Simulation summary

* methylated amorphous SiO2 with 2.8 Si-CH3/nm² and 1.4 OH/nm² (model of SiOCH), reaction O-H* + Ir(acac)3 → O-Ir(acac)2* + Hacac (Ir(acac)3 = tris(acetylacetonato)iridium) at a full inhibitor layer of (dimethylamino)trimethylsilane (bound by SiMe3(NMe2) + H* → SiC3H9* + C2H7N; 0.7 per nm²), 1.45 nm² slab cell, gas phase at 10 Pa: transition-state theory on ωB97M-V//r2SCAN+rVV10 (remark: not checked against measurements; crowded by its periodic images; one patch of a glass that a learned potential made; the product can fall back, so it assumes a further step that takes 1 s; the slab may have a lower form; with estimated vibrations) log10 of the net rate per site in s⁻¹, ignoring competing reactions (150 °C) -23.4, log10 of the net rate per site in s⁻¹, ignoring competing reactions (250 °C) -21.1, log10 of the net rate per site in s⁻¹, ignoring competing reactions (350 °C) -17.7